Crystal & Space group & Case & Functional & Remark & Energy relative to the C2/m ordering with 53% unlike pairs [meV per atom] \\
\hline
Ti5S4Se6 & Cm, monoclinic & Cm chemical order, 50% hetero-pairs & TM & doubtful: it includes the strain energy of another functional's geometry & 0.648 \\